- Br4CoCs in No. 98: hybrid DFT (HSE06) sizes of the largest moments within atomic spheres (Co) 2.88 μB, sizes of the largest moments within atomic spheres (Br) 0.15 μB
- Br6GaKZr in No. 163: r2SCAN+rVV10 mean Bader basin volume (K) 22.1 Å³, mean Bader basin volume (Ga) 22.9 Å³, mean Bader basin volume (Zr) 12.8 Å³, mean Bader basin volume (Br) 40.9 Å³
- Sr7Pd4O15 in Pc: hybrid DFT (HSE06) theoretical band gap 2.65 eV
- Ba2Pd5Ga3 in Ibam: DFT (r2SCAN) mean Bader charge (Ba) 1.29 e, mean Bader charge (Pd) -0.69 e, mean Bader charge (Ga) 0.29 e
- C3Ge3Ti4W2 in No. 15: DFT (r2SCAN) theoretical band gap 0.00 eV
- BeO in P42/mnm: DFT (r2SCAN) electron density of states mass 0.58 m_e, effective density of conduction states at 300 K 1.1e+19 per cm³, distance to the next conduction band 3.45 eV, hole mass 1.7 m_e, hole density of states mass 3.6 m_e, effective density of valence states at 300 K 1.7e+20 per cm³
- O25P6Sr10 in No. 143: DFT (r2SCAN) mean Bader basin volume (Sr) 17.2 Å³, mean Bader basin volume (P) 2.8 Å³, mean Bader basin volume (O) 16.2 Å³
- Y2CuAu3 in P4mm: DFT (r2SCAN) field gradient Vzz (Cu) -1.02 ×10²¹ V/m², field gradient's asymmetry (Cu) 0.00, quadrupole coupling size (Cu) 5.40 MHz, highest NQR line (Cu) 2.70 MHz
- Fe3Nb2Ru in No. 194: DFT (r2SCAN) interband ε2 (0.5 eV) 145, interband ε2 (0.75 eV) 78, interband ε2 (1 eV) 63, interband ε2 (1.25 eV) 51, interband ε2 (1.5 eV) 40, interband ε2 (2 eV) 31
- Bi5Cu2O12 in No. 12: r2SCAN+U plasma frequency 1.04 eV, rms Fermi velocity 1.57 ×10⁵ m/s, resistivity times mean free path 77.4 ×10⁻¹⁶ Ω m², lowest plasma frequency 0.82 eV, highest plasma frequency 1.26 eV, resistivity times mean free path along best axis 53.9 ×10⁻¹⁶ Ω m²
- Pb5S4Se in No. 139: r2SCAN+rVV10 field gradient Vzz (Se) -0.37 ×10²¹ V/m², field gradient's asymmetry (Se) 0.00
- F5IrK in No. 15: DFT (r2SCAN) largest spin moment within a sphere 0.49 μB, best other order less best altermagnet -0.6 meV per magnetic atom